Computed values

Q: What does r2SCAN+SOC give for neutral H at an interstitial site (Hᵢ) in TiNb₂Al₂ (space group P4/mbm) (30-atom cell, from the pure elements)?
A: The defect formation energy is -1.02 eV.

Q: What does TPSS give for a neutral Bi interstitial in NaBiTi2O6 (space group P4mm) (30-atom cell, from the pure elements) (remark: doubtful: it includes the strain energy of another functional's geometry)?
A: The defect formation energy is 4.75 eV.

Task: estimate the r²SCAN result for a neutral O vacancy (next to 1 Rh and 2 Ta) in RhTaO4 (space group P2/c) (48-atom cell, from the pure elements).
Answer: defect formation energy 4.93 eV

Task: estimate the DFT-LDA result for neutral H at an interstitial site (Hᵢ) in MnCoNi₆ (space group C2/m) (32-atom cell, from the pure elements) (remark: doubtful: it includes the strain energy of another functional's geometry).
Answer: defect formation energy -0.62 eV